Calculated properties

Compound & System & Method & Remark & Result \\
\hline
CH₃CH₂CH₂CH* → CH₃CH₂CH₂C* + H* on Ir(111) & - & RPBE//rev-vdW-DF2 & the saddle is mainly another motion than the bond's breaking & Ea from the adsorbed reactant 0.06 eV \\
reaction Rh(cod)* → Rh(cyclo[CH2CH2CHCHCH2CHCHCH])* + H* on Rh(111) & cod: 1,5-cyclooctadiene & rev-vdW-DF2 & this method missed its lab check & Ea from the adsorbed reactant 0.98 eV \\
surface reaction CH₃CH(CH₃)NCH₂_ads → CH₃CH(CH₃)NCH_ads + H_ads on CoAl(110), Al/Co termination & - & rev-vdW-DF2 & this method missed its lab check & Ea from the adsorbed reactant 0.04 eV; ETS relative to the gas-phase reactant -2.07 eV \\
reaction Mo(CH2CHCH2)Cp(CO)* → Mo(CH2CHCH2)(CO)* + (Cp)* on Mo(110) & - & optB88-vdW//rev-vdW-DF2 & the same calculation in rev-vdW-DF2 missed its lab check; DFT didn't follow the whole path & Ea from the adsorbed reactant 0.98 eV \\
reaction HMe-amd* → Me-amd* + H* on Si-terminated MnP-type RhSi(011) (axes b < a < c) & HMe-amd: N,N'-dimethylacetamidine, Me-amd: N,N'-dimethylacetamidinate & optB88-vdW//rev-vdW-DF2 & the same calculation in rev-vdW-DF2 missed its lab check & Ea from the adsorbed reactant 0.75 eV; ETS relative to the gas-phase reactant -1.38 eV \\
reaction ScCl* → Sc* + Cl* on Al/Sc-terminated Al3Sc(111) precovered with 12.1 N per nm² & 1.16 nm² cell & r²SCAN+rVV10//rev-vdW-DF2 & the same calculation in rev-vdW-DF2 missed its lab check on clean surfaces' barriers; the surface itself rearranges; the layer has a lower arrangement that the search missed; the barrier may be too high, as the path starts above the reactants' lowest state; the layer rearranges into a higher form than its reference, and a lower one may exist; may include a further rebuilding of the surface & Ea from the adsorbed reactant 1.37 eV \\
the reaction Mo(PF3)2* → Mo(PF3)* + PF3* on Si-terminated tetragonal MoSi2(112) & - & optB88-vdW//rev-vdW-DF2 & the same calculation in rev-vdW-DF2 missed its lab check & Ea from the adsorbed reactant 1.37 eV \\
dissociation step MoO(NH₃)Cl₄(ad) → MoOCl₄(ad) + NH₃(ad) on β-Mo₂N(001) with mixed Mo/N termination & - & rev-vdW-DF2 & this method missed its lab check; only an estimate, as no saddle converged; further bonds break past the saddle & Ea from the adsorbed reactant 0.39 eV \\
the reaction Ta(HBr)(NH2)* → Ta(NH2)* + HBr* on N-terminated ε-TaN(10-11) & - & optB88-vdW//rev-vdW-DF2 & the same calculation in rev-vdW-DF2 missed its lab check & Ea from the adsorbed reactant 0.47 eV \\
surface reaction C₂H₄_ads → CH₂CH_ads + H_ads on RhAl(110), Al/Rh termination & - & optB88-vdW//rev-vdW-DF2 & the same calculation in rev-vdW-DF2 missed its lab check & Ea from the adsorbed reactant 0.83 eV; ETS relative to the gas-phase reactant -0.20 eV \\
SiC(a) → C(a) + Si(a) step on an Al₃Ti(110) slab with Al termination & - & optB88-vdW//rev-vdW-DF2 & the same calculation in rev-vdW-DF2 missed its lab check & Ea from the adsorbed reactant 1.00 eV \\
surface reaction CHCHCCHCHC_ads → CHCCHCHC_ads + CH_ads over Ni(111) & - & rev-vdW-DF2 & this method missed its lab check; the barrier may be too low, as DFT didn't follow the whole path & Ea from the adsorbed reactant 0.81 eV \\